Calculated properties

DFT-r2SCAN predicts that TiW₂Re(111) (F4̄3m) has a surface energy γ of 3.51 J/m².

Boltzmann equation in r2SCAN+U gives CaCoTi(PO₄)₃ (R3c) (remark: without scattering by spins) a lattice thermal conductivity anisotropy κ_max/κ_min at 300 K (r2SCAN+U, BTE) of 1.03, a lattice thermal conductivity along the least conductive direction at 300 K (BTE, r2SCAN+U) of 1.89 W/m-K, a directionally averaged κL at 300 K (BTE, r2SCAN+U) of 1.93 W/m-K and a mean phonon thermal conductivity κph at 300 K and 50 nm grain size calculated using r2SCAN with a Hubbard U correction of 1.6 W/m-K.

DFT-HSE06 predicts that Rb2NaCrCl6 (Fm-3m) has a maximum atomic magnetic moment μ_max of 2.76 μ_B, a spontaneous magnetization of 0.00 T and a lowest energy among non-FM spin configurations, referenced to FM of -1 meV per magnetic atom.

DFT-r2SCAN predicts that ZnBe₃Se₄ (R3m) has a lattice contribution to the thermal conductivity at 300 K, maximized over direction (Boltzmann equation, r2SCAN functional) of 31.85 W/m-K and a lattice thermal conductivity enhancement on isotopic purification at 300 K (r2SCAN) of 18.0 %.